Calculations on interstitial Cl in amorphous In-Ga-Zn oxide (In:Ga:Zn = 1:2:1) (mean over sites) with HSE06 (relaxed in HSE06) (remark: a learned potential made the glass; not checked against measurements; a lower hop is often missed; one hop doesn't show how mobile it is) yield a lowest single-jump migration energy of Cl (charge -1) of 1.31 eV.